formula	space group	case	method	remark	result
uptake of one C9H7NO molecule by [TaO(OH)3(H2O)2](aq) to produce [Ta(C9H6NO)(OH)4](aq) with loss of 2 H2O	-	ligand, in any protonation state: 8-hydroxyquinolinate	LC-ωPBE-D3(BJ)/SMD//B3LYP-D4 with no outer waters	not checked against measurements, and ωB97M-V/SMD's mean absolute error on binding constants is 9.3 log units	logarithmic equilibrium constant log K at 25 °C 10.3
[Ni(NH3)2(H2O)4]³⁺ in aqueous solution	-	octahedral, S = 1/2	ωB97M-V/SMD//B3LYP-D4 with no outer waters	-	minimum Ni–NH₃ bond order (Wiberg) 0.50; highest Wiberg bond index between Ni and coordinated NH3 0.51; smallest Ni–O(water) Wiberg bond index (WBI) 0.19; highest WBI among the Ni–H2O bonds 0.27
amorphous InGaZnO4 of low density (5.53 g/cm³)	-	O atom (bonded to 1 Ga and 2 Zn; 2.99 Å from the defect) at two interstitial H from a split H2 (charge 0; as one H on metal and a hydroxyl; the metals nearest to either H are Zn at 1.7 Å, Zn at 1.7 Å, Zn at 2.3 Å, Ga at 2.4 Å and Ga at 2.6 Å)	r2SCAN	such values missed their lab check; a learned potential made the glass	C_Q(¹⁷O) 4.78 MHz; asymmetry parameter of the nuclear quadrupole interaction 0.50
bare Ir(111)	-	band of the skeletal bend at Si bonded to three F and Ir (mixed with the Ir-Si stretch of Si bonded to three F and Ir; the higher in wavenumber of 2 such; one mode per cell) at the reacting site before the step F* + SiF3* → SiF4 (earlier: SiF4 dissociates at its bond to F), 1.0 nm² cell	rev-vdW-DF2	not checked against measurements	out-of-plane IR intensity per cell 52 km/mol
reaction Cu(CH3CH(CH2)CH3)* → Cu(CH3C(CH2)CH3)* + H* on Al/Cu-terminated η2-CuAl(001) (axes b < c < a)	-	-	optB88-vdW//rev-vdW-DF2	this method puts whole depositions too far uphill	ΔE_rxn (species adsorbed separately) 0.31 eV
A-type La2O3	-	vacancy–Al complex (v_O–Al_La), charge 0, on the O site with 4 La at 2.37 to 2.45 Å, atom: O with 1 Al at 1.84 Å and 3 La at 2.49 to 2.57 Å, 1.8 Å from the defect	r2SCAN ΔSCF	such values missed their lab check	O 1s core-level shift relative to the same site in the perfect crystal 0.15 eV; O 1s XPS chemical shift vs. the mean of all oxygen sites in the defect-free crystal 0.28 eV; O 1s BE shift due to initial-state effects, relative to the same lattice site in the pristine bulk 0.06 eV; ΔEB(O 1s) due to final-state effects (vs. the same site in the pristine host) 0.09 eV
cubic Y2O3	Ia-3	Si on Y's site next to Si on Y's site, charge +1, spin 1/2, on the Y site with 6 O at a mean 2.28 Å and the Y site with 6 O at a mean 2.28 Å, about C1 symmetry, nucleus: O with 4 Y at 2.24 to 2.29 Å, 4.23 Å from the atom with the most spin	HSE06	this charge is never the stable one	p-orbital spin population in the atom's PAW sphere 0.012 electrons
hydroxylated α-cristobalite SiO2(101) with 4.9 single silanols per nm²	-	reaction O-VO(OiPr)2* → O-VO(OH)(OiPr)* + MeCH=CH2 (alkene elimination; following O-H* + VO(OiPr)3 → O-VO(OiPr)2* + iPrOH; the grafted V is bonded to one O of the surface), 1.63 nm² simulation cell	RPBE//r2SCAN+rVV10	not checked against measurements	E_rxn to fully separated products 0.59 eV; E_rxn to the isolated products, best site sampled 0.36 eV; reaction energy to the adsorbed products, before desorption 0.57 eV; E_des (product) 0.02 eV